the (11-20) In2Ga2BAs5 surface (#160) (4.0 Å slab) was studied in r2SCAN+D3(BJ), where its electron affinity (EA) equals 3.68 eV.